Computed values

ThOsH6 in R-3m, +3% biaxial strain in the (10-10) plane | r2SCAN meta-GGA (remark: without LO-TO splitting) | highest phonon wavenumber at q = 0 (without LO–TO splitting) 2096 cm⁻¹